Computed values

[r²SCAN+D3(BJ)] rhombohedral CaAgSCl in R3̄m: me* = 0.50 m0